According to DFT-r2SCAN, RbSm3F10 (Fm-3m) (calculated at 600 K) has a phonon frequency below which 50% of the heat is carried of 45 cm⁻¹ and a phonon frequency below which 90% of the heat is carried of 130 cm⁻¹. At the DFT-HSE06 level, hole transport in Bi2Mo3O12 (P2_1/c) shows a peak thermoelectric power factor per relaxation time at room temperature of 7.7 ×10¹⁰ W/(m K² s), a peak thermoelectric power factor per relaxation time at 600 K of 13 ×10¹⁰ W/(m K² s) and a peak thermoelectric power factor per relaxation time at 900 K of 16 ×10¹⁰ W/(m K² s). At the r2SCAN+U level, NiTaO4 (P2/c) (calculated at 600 K) shows an a-axis phonon thermal conductivity κph of 4.1 W/m-K, a b-direction phonon thermal conductivity kph of 3.2 W/m-K and a lattice part of the thermal conductivity along c of 4.0 W/m-K. At the r2SCAN+rVV10 level, CuScTe2 (C2/m) shows a single-axis rms displacement u_rms (Cu, 0 K) of 0.052 Å, a single-axis rms displacement u_rms (Sc, 0 K) of 0.050 Å and a single-axis rms displacement u_rms (Te, 0 K) of 0.039 Å. According to r2SCAN+U + spin-orbit coupling, CB electrons in La2CoAlO6 (R-3) has a 600 K Seebeck coefficient when doped to 1e+18 carriers per cubic centimeter of -718 uV/K, a 600 K Seebeck coefficient when doped to 1e+19 carriers per cubic centimeter of -520 uV/K, a 600 K Seebeck coefficient when doped to 1e+20 carriers per cubic centimeter of -324 uV/K and a 600 K Seebeck coefficient when doped to 1e+21 carriers per cubic centimeter of -142 uV/K. At the r2SCAN+U level, PbCo2(HPO4)(PO4)(OH)·H2O (P2_1/m) (remark: has imaginary modes; without LO-TO splitting) shows an ω_max(Γ) of 3795 cm⁻¹. According to DFT-r2SCAN, Co8Ir (I4/mmm) has a percentage lattice strain Δa/a at 1% volume dilatation of 0.30 and a Δc/c (%) per 1% ΔV/V of 0.40. According to r2SCAN + spin-orbit coupling, electrons in CaPtO3 (Cmcm) has a 300 K Seebeck coefficient when doped to 1e+18 carriers per cubic centimeter of -680 uV/K, a 300 K Seebeck coefficient when doped to 1e+19 carriers per cubic centimeter of -482 uV/K, a 300 K Seebeck coefficient when doped to 1e+20 carriers per cubic centimeter of -287 uV/K and a 300 K Seebeck coefficient when doped to 1e+21 carriers per cubic centimeter of -114 uV/K. At the DFT-r2SCAN level, BaGa2Ge2O8 (P21/c) (at 600 K) shows a κL of 1.4 W/m-K, an isotope-pure lattice thermal conductivity (LTC) of 1.4 W/m-K, a κL at 100 nm grain size of 1.2 W/m-K, a thermal diffusivity due to phonons of 0.57 mm²/s, a CV of 2.39 MJ/(m³ K) and a specific-heat-weighted anharmonic phonon linewidth in percent of frequency of 5.0. At the HSE06 + spin-orbit coupling level, hole transport in ordered Ge0.125Si0.875O2 (P3_121) (remark: The holes are so heavy that they may hop rather than move in bands, which the calculation assumes) shows a 900 K Seebeck coefficient when doped to 1e+18 carriers per cubic centimeter of 884 uV/K, a 900 K Seebeck coefficient when doped to 1e+19 carriers per cubic centimeter of 686 uV/K, a 900 K Seebeck coefficient when doped to 1e+20 carriers per cubic centimeter of 487 uV/K and a 900 K Seebeck coefficient when doped to 1e+21 carriers per cubic centimeter of 291 uV/K. According to HSE06 + spin-orbit coupling, CB electrons in Sr3InP3 (Pnma) has a 300 K Seebeck coefficient when doped to 1e+18 carriers per cubic centimeter of -426 uV/K, a 300 K Seebeck coefficient when doped to 1e+19 carriers per cubic centimeter of -235 uV/K and a 300 K Seebeck coefficient when doped to 1e+20 carriers per cubic centimeter of -89 uV/K. According to DFT-r2SCAN, Ag3TiF7 (R3m) has a centre wavenumber of the strongest Raman band of 548 cm⁻¹, a percentage contribution of the strongest mode to the total integrated Raman intensity of 47, a scattering efficiency of the strongest Raman line of 370 ×10⁻⁹ per cm per sr, a Raman efficiency (total) of 770 ×10⁻⁹ per cm per sr and an average ion-clamped dielectric constant of 3.45. According to r2SCAN+U, MgGaVO4 (P4_122) has a magnesium phonon band centre of 356 cm⁻¹, a gallium phonon band centre of 247 cm⁻¹, a vanadium phonon band centre of 311 cm⁻¹ and an oxygen phonon band centre of 478 cm⁻¹. According to HSE06 + spin-orbit coupling, hole transport in CdBe4Te5 (I-4m2) has a peak relaxation-time-normalized power factor at room temperature with S at least 100 μV K⁻¹ in absolute value of 5.3 ×10¹⁰ W/(m K² s). According to DFT-r2SCAN, α-AlF3 has an ωLO,max of 805 cm⁻¹. At the r2SCAN+rVV10 level, CH3KN2O (Pbca) shows an average self-force constant of K of 41 N/m, an average self-force constant of C of 871 N/m, an average self-force constant of O of 373 N/m, an average self-force constant of N of 691 N/m and an average self-force constant of H of 262 N/m. At the r2SCAN+rVV10 level, BaSn2O3 (C2/m) shows a spontaneous polarization of 0.0 μC/cm². At the DFT-r2SCAN level, V3C2 (R-3c) shows an ωp (E ∥ a) of 2.8 eV and a c-axis plasma frequency of 5.0 eV. At the DFT-r2SCAN level, Sr2ScInS5 (Cmc21) (remark: signs depend on the cell's orientation) shows a d15 of 8.0 pC/N, a d24 of 7.6 pC/N, a d31 of -0.8 pC/N, a d32 of 1.4 pC/N and a d33 of 9.6 pC/N. According to DFT-r2SCAN, BaNd2O4 (Pnma) (remark: 4f levels left out) has a convex hull distance ΔE_hull of 0.0 meV atom⁻¹ and a volumetric mass density of 6.76 g/cm3. At the DFT-r2SCAN level, Ba3In2(PO4)4 (P2_1/c) (calculated at 300 K) shows a κL of 1.4 W/m-K, an isotope-pure lattice thermal conductivity (LTC) of 1.5 W/m-K, a κL at 100 nm grain size of 1.2 W/m-K, a thermal diffusivity due to phonons of 0.72 mm²/s, a CV of 2.02 MJ/(m³ K) and a specific-heat-weighted anharmonic phonon linewidth in percent of frequency of 2.8. At the r2SCAN+rVV10 level, CsMnP (P4/nmm) (calculated at 300 K) shows a median velocity of phonons carrying heat along the worst-conducting direction of 0.87 km/s and a median relaxation time of heat-carrying phonons along the lowest-κ direction of 20 ps. At the r2SCAN + spin-orbit coupling level, CB electrons in cubic perovskite KCaCl3 shows a 300 K Seebeck coefficient when doped to 1e+18 carriers per cubic centimeter of -395 uV/K, a 300 K Seebeck coefficient when doped to 1e+19 carriers per cubic centimeter of -205 uV/K and a 300 K Seebeck coefficient when doped to 1e+20 carriers per cubic centimeter of -64 uV/K. At the DFT-r2SCAN level, AgCuPdF6 (P4_2nm) (remark: may be too low, without LO-TO splitting) shows a largest phonon frequency in the Brillouin zone of 454 cm⁻¹.